PBE0-D3(BJ)/SMD//B3LYP-D4 gives the aqueous cleavage of the Si-H bond of Si(AsH2)(SiH3)(OH)-H (a cluster model of silicon with arsenic) by F⁻ (extra explicit waters: 3, etchant: 1 M, mechanism: associative) (remark: this method missed its lab check) a free energy of the pre-reaction complex with respect to the isolated reactants at 25 °C of 17.0 kJ mol⁻¹, a Gibbs free energy of the first transition state (Si-F bond formation) relative to the separated reactants at 25 °C of 47.6 kJ mol⁻¹, a Gibbs free energy of the first intermediate (adduct) relative to the separated reactants at 25 °C of 28.7 kJ mol⁻¹, a Gibbs energy of the Si–H cleavage transition state (TS2) at 25 °C measured from the reactants at infinite separation of 85.1 kJ mol⁻¹, a Gibbs free energy of the second intermediate (bond cleaved, new group on the central atom) relative to the separated reactants at 25 °C of 59.8 kJ mol⁻¹ and a free energy of the product complex with respect to the isolated reactants at 25 °C of -36.4 kJ mol⁻¹.
r²SCAN predicts that C on the Si site at the coincidence interface between tetragonal MoSi2(110) and Ti-terminated TiN(111) (solute coverage 1 atom per 0.71 nm², 4:9 coincidence cell, 0.1° rotation, TiN strained 0.9% and 0.6%) (remark: not checked against measurements; an idealized interface, with no sites tried inside the TiN; the conductor would break within itself first) has an energy change on moving a substitutional solute atom from bulk MoSi2 to the TiN fracture surface of -2.71 eV.
rev-vdW-DF2//r²SCAN+rVV10 predicts that the reaction GeH3* + H* → GeH2* + H2(g) (elimination from an adsorbed fragment; the group's H leaves with the other site's H) at two bonded surface atoms (Ge-GeH3 and Ge-H) on H-covered Si(110) surface, apart from the reacting sites (1.25 nm² surface cell) (remark: not checked against measurements; may be too high, as the path was followed without spin) has an activation energy of 1.65 eV.
r²SCAN+rVV10 gives zinc-blende-type AlN alloyed with Ca and Si at cation fractions of 16.7% and 16.7%, respectively (0 GPa, Al32Ca8Si8N48 quasirandom supercell, single configuration) (remark: not checked against measurements) a lattice parameter a of 4.466 Å.
r²SCAN+rVV10 gives the reaction N-H* + Ru(acac)3 → N-Ru(acac)2* + Hacac (Ru(acac)3 = tris(acetylacetonato)ruthenium) on amorphous Si3N4 surface with 4.3 NH2 nm⁻² and 4.3 NH nm⁻² (2.33 nm² supercell) (remark: not checked against measurements; its edge-sharing tetrahedra may be unusually reactive; one patch of a glass that a learned potential made; the slab has a lower form) an energy change of reaction from isolated reactants to adsorbed products of -0.03 eV, a reaction energy between isolated reactants and isolated products of 0.85 eV, an overall reaction energy, separated reactants to separated products (annealed surface) of 0.00 eV and a desorption energy E_des of the gas-phase product of 0.88 eV.
ωB97M(2)//PBE0-D3(BJ) predicts that the gas-phase reaction Sn(NEt2)2 → Sn(NHEt)(NEt2) + C2H4 (remark: not checked against measurements) has a H_TS − H_reactants at 298 K, single step of 255.8 kJ mol⁻¹.
optB88-vdW//rev-vdW-DF2 predicts that adsorbed CH3I on Ru(0001) (remark: the same calculation in rev-vdW-DF2 missed its lab check on binding energies) has a harmonic ΔG_ads at 200 °C, 10 Pa of -0.13 eV, a harmonic ΔG_ads at 300 °C, 10 Pa of 0.09 eV and a harmonic ΔG_ads at 400 °C, 10 Pa of 0.31 eV.
B2GP-PLYP-D3(BJ)//ωB97X-D3(BJ) gives the capture of a free electron by vapor-phase ZrO(OH)2 with dissociation to ZrO(OH)⁻ + OH (remark: not checked against measurements) a thermochemical threshold at 0 K of 4.03 eV.
PBEsol on rescaled r²SCAN geometries predicts that a free-standing 0.81 nm thick (110) film of NiAl in Pm-3m (4 atomic layers) has a g(E_F), electronic density of states per atom at the Fermi level of 0.506 states/(eV atom).
r²SCAN predicts that a Ga atom (bonded to 5 O; 3.95 Å from the defect) at an O vacancy (charge 0; the missing O was bonded to 1 In, 1 Ga and 2 Zn; nearest metals Zn at 1.7 Å, Ga at 1.8 Å, Zn at 2.3 Å, In at 2.4 Å and Zn at 2.9 Å) in a-InGaZnO4 (cooling rate 3 K/ps) (remark: not checked against measurements; a learned potential made the glass; with the core hole its sign may differ) has a Ga 1s BE shift (initial state only) vs. mean Ga BE of the defect-free film of -0.18 eV and an initial-state Ga 1s core-level shift (CLS) from the same atom's binding energy in the pristine structure of -0.10 eV.
r²SCAN+rVV10 predicts that Sr-doped monoclinic ZrO2 (P21/c) with Sr on 3.12% of cation sites and charge-compensating vacancies on 1.56% of O sites (+1% biaxial strain relative to the polar phase's (111) plane, lowest-energy orientation for this phase, one Zr31SrO63 SQS cell) has an effective coordination number around Sr of 5.8, a mean bond length around Sr of 2.416 Å, an effective coordination number around Zr of 6.6, a mean bond length around Zr of 2.132 Å, an effective coordination number around O of 3.3 and a mean bond length around O of 2.131 Å.
ωB97M-V//ωB97X-D3(BJ) gives gaseous Zr(OMe)2 (name: dimethoxozirconium) (remark: a ground state's spin is unsure; spin-contaminated) a ΔE_elec(triplet − singlet) of 0.10 eV.
HSE predicts that a Si dangling bond (backed by three Si, a centre of the Pb family) near the interface of Si4O5N2 on Si(001) (0.9 Å into the Si from interface 1, total charge +1, reaction: Si-H + H on an anion → bare Si + H2) (remark: one path at one site in one model; the H2 is bound to the site; this method missed its lab check) has an initial state (IS) energy with the noninteracting neutral dangling bond, H2 gas molecule and Si valence-band-edge hole as the reference of -0.60 eV, a relative energy of the transition state (zero: isolated neutral dangling bond + gaseous H2 + hole at the top of the Si valence band) of 0.49 eV and an E_final − [E(isolated DB⁰) + E(H2, gas) + E(h⁺ at Si VBM)] of 0.23 eV.
r²SCAN-D4//ωB97X-D3(BJ) gives the gas-phase reaction MoOF4 + Si(OOH)(OSiH3)3 → Mo(OOSi(OSiH3)3)(OH)F4 (second reactant: a molecular model of a hydroperoxide; surface modeled: silica) (remark: not checked against measurements) a ΔH_rxn at 298 K of -16.7 kJ mol⁻¹.
B2GP-PLYP-D3(BJ)//ωB97X-D3(BJ) gives the gas-phase dissociative electron attachment e⁻ + MoO(acac)2 → MoO(acac)⁻ + acac (acac: acetylacetonato) (remark: not checked against measurements) a thermochemical threshold at 0 K of 3.69 eV.
r²SCAN+rVV10 predicts that the reaction HfCpCl3 → C5H4Cl3Hf* + H* (by C-H scission, with the H going to the surface's N; HfCpCl3 = trichloro(cyclopentadienyl)hafnium) on pristine TiN(100) (1.16 nm² supercell) (remark: not checked against measurements) has an energy change of reaction from isolated reactants to adsorbed products of -1.69 eV.